Simulation summary

Crystal  Symmetry  Method  Remark  Formation energy referenced to the I-43m phases of Rb3BiS4 and Rb3AsS4 [meV/atom]
Rb6BiAsS8  P-43m  DFT (PBEsol)  doubtful: the cell and its end members may not have kept one structure  1.792